ceria (CeO2) (space group Fm-3m), O-site F, using elemental reference phases for the atomic chemical potentials
functional: rev-vdW-DF2 with HSE06 band edges
remark: not checked against measurements
E_form (E_F at midgap): -1.80 eV
stable charge state q at midgap E_F: 1 e